| Formula | Space group | Case | Method | Volume [A^3/atom] |
|---|---|---|---|---|
| Pd$_{10}$CdGaAs$_{2}$ | Pmmm, #47 | (100) biaxial strain, ε = -1% | r²SCAN | 16 |